Computed values

compound; space group; system; method; result; observed
hexagonal tungsten disilicide; P6_222, no. 180; +2% uniaxial strain along [0001]; M06-2X; "onset of strong absorption (10 per μm) 3.513 eV; reflectance at 589 nm 37.58 %; refractive index at 589 nm 4.168; extinction coefficient at 589 nm 0.000; refractive index at 193 nm 4.242; extinction coefficient at 193 nm 2.454"; unstrained WSi2 (C11b, I4/mmm): refractive index = 1.073 (single crystal, at 193.7 nm, along c, reflectivity and ellipsometry)
ZrGaZn2; I4/mmm; -; RPA@r²SCAN; energy of formation -0.24 eV/atom; -
cubic molybdenum; Fd-3m, no. 227; -; HSE12; calculated band gap 0.00 eV; Mo (phase not stated): band gap = 0 eV (a metal, no gap)
NbMoInC; P-3m1; -; HSEsol; density of states within about 0.2 eV of the Fermi level 0.402 states/eV per atom; -